Formula & Space group & Theory & Result \\
\hline
Cu(NO$_3$)$_2$·6H$_2$O & P$\bar{1}$ & r²SCAN+rVV10 & minimum hydrogen–oxygen bond distance d$_{min}$ 0.97 angstrom; minimum nitrogen–oxygen bond distance d$_{min}$ 1.24 angstrom; minimum copper–oxygen bond distance d$_{min}$ 1.95 angstrom \\
Pd$_5$In & Cmmm & DFT (r2SCAN) & palladium 4d density of states at the Fermi energy per eV per palladium atom 0.80; indium 5s density of states at the Fermi energy per eV per indium atom 0.095; indium 5p density of states at the Fermi energy per eV per indium atom 0.17 \\